Calculated properties

Cd4ZnS4Se (R3m), +3.6% biaxial strain in the (0001) plane
functional: PET-OMat-S (machine-learned potential)
energy relative to the unstrained structure: 18.79 meV atom⁻¹
average in-plane stress (tensile positive): 3.163 GPa

Sc2Te2Se (Cc), [010], [001] shear strain component = +1.5%
functional: PET-OMat-S (machine-learned potential)
energy relative to the unstrained structure: 0.655 meV atom⁻¹
τ: 0.484 GPa